Computed values

formula; space group; system; functional; remark; result
clean TiN(100) vs. amorphous Si₃N₄ (4.3 NH₂/nm², 4.3 NH/nm²); -; "initial uptake of RuO4 after the inhibitor trimethoxy(phenyl)silane (100 Pa; a layer with a one-molecule gap in each cell wherever it stays), precursor at 10 Pa"; transition-state theory on rev-vdW-DF2//r2SCAN+rVV10 (no better than guessing on published processes); "this method missed its lab check on sticking probabilities; first steps on ideal surfaces, not a film's selectivity; one patch of a glass that a learned potential made; the slab has a lower form; this approach missed its lab check on selectivity; uptake on TiN(100) may be too high"; "log₁₀ of the uptake-rate ratio of TiN(100) to Si₃N₄ at 150 °C 9.5; log₁₀ of the uptake-rate ratio of TiN(100) to Si₃N₄ at 250 °C 9.0"
gadolinium–scandium co-doped tetragonal ZrO₂ (P42/nmc), on 3.12% and 3.12% of cation sites respectively, with 1.56% of O sites vacant as compensation; -; stress-free, one quasi-random Zr30GdScO63 cell; LDA; the same calculation in r2SCAN+rVV10 missed its lab check; "mean static relative permittivity at constant strain 38.0; minimum principal static dielectric constant (clamped, constant strain) 21.9; middle eigenvalue of the static dielectric tensor at fixed strain 43.8; largest principal low-frequency dielectric constant, clamped (fixed strain) 48.3"
ring-opening step cyclo[BBB]* → BBB* on the Ru(0001) surface; -; -; RPBE//rev-vdW-DF2; -; activation barrier relative to the adsorbed reactant 0.10 eV
gas-phase dissociation RuCp(allyl)⁻ → RuCp⁻ + allyl; -; -; ωB97M-V//ωB97X-D3(BJ); "not checked against measurements; a ground state's spin is unsure"; fragmentation energy at 0 K 3.95 eV
clean (110) facet of W; -; "reaction Ru(EtCp)2 → C14H17Ru* + H* (by C-H scission; Ru(EtCp)2 = bis(ethylcyclopentadienyl)ruthenium), 1.13 nm² cell"; r2SCAN+rVV10; crowded by its periodic images; "Bader partial charge on the reacting W atom in the transition-state structure 0.30 e; Bader partial charge on the reacting C atom in the transition-state structure -0.42 e; Bader partial charge on the reacting H atom in the transition-state structure -0.14 e"
reactant complex of the gas-phase oxidative addition Rh(acac) + SiH2Cl2 → Rh(SiH2Cl)(acac)Cl; -; "triplet; acac: acetylacetonate"; r2SCAN-D4//ωB97X-D3(BJ); "not checked against measurements; a ground state's spin is unsure"; relative enthalpy at 298 K (vs. separated reactants) -160.0 kJ/mol
thiophene adsorbed on bare CoSi2(111), ending in a Si-Co-Si trilayer; -; coverage 0.91 per nm², intact; rev-vdW-DF2; not checked against measurements; adsorption energy E_ads (negative = exothermic) -1.19 eV
silicon (100) surface in the 2×1 reconstruction with one fluorine atom bonded to each dimer atom; -; "surface F atom (bonded to Ga of the adsorbate; 1.1 Å below the adsorbate-free surface's top heavy atom) beside reacted GaEt3 (split into C4H10FGa (with F from the slab, with no bond to the surface) and C2H5 (on Si)), coverage 0.85 per nm²"; r2SCAN on r2SCAN+rVV10 geometries; other products may be lower; "ground-state partial charge on F from Bader analysis -0.79 e; net Bader charge of the core-ionized fluorine atom, core-hole charge included -0.05 e"
fluorine on nitrogen's site in a stack of monoclinic ZrO₂(010) sandwiched between TiN(001) electrodes with 5.5 more oxygen atoms per nm²; -; in the electrode's outer plane at interface 1, at a site bonded to 5 Ti, 9.2×10¹³ per cm²; LAK; "one site in one model; only its sign was checked against measurements"; shift in electron barrier height (positive if the EWF increases) -0.04 eV
hydroxylated α-cristobalite SiO₂(101) (single silanols, 4.9 OH/nm²); -; "band of the antisymmetric Mo-Cl stretch of Cl bonded to Mo (the lower in wavenumber of 2 such; one mode per cell) at the reacting site before the step O-MoCl4* + NH3 → O-MoCl3(NH2)* + HCl (earlier: MoCl5 binds at O-H and loses Cl as HCl), 1.6 nm² cell"; rev-vdW-DF2; -; average length of the stretching bonds 2.298 Å
a-InGaZnO₄ model prepared by cooling at 270 K/ps; -; "In atom (bonded to 6 O; 3.42 Å from the defect) at interstitial H (charge -1; as H on metal; nearest metals Zn at 1.7 Å, In at 1.8 Å, Zn at 2.9 Å, Ga at 3.2 Å and In at 3.4 Å)"; r2SCAN; "such values missed their lab check, which had only other elements; a learned potential made the glass; usually not the lowest form at this charge; includes a lasting rearrangement of the glass"; "indium-115 quadrupolar coupling C_Q -183 MHz; electric-field-gradient (EFG) asymmetry η 0.66"
beta-Ga₂O₃; C2/m; substitutional tungsten on the gallium site, on the Ga site with 6 O neighbours at a mean 2.00 Å, net spin 0 μB at charge +3 and 1 μB at charge +2; DD-r2SCAN; "the host also self-traps holes; such values missed their lab check"; "vertical transition energy for radiative hole capture, initial charge state +2 1.30 eV; E_opt (vertical), hole photoionization to the valence band from charge +3 3.70 eV"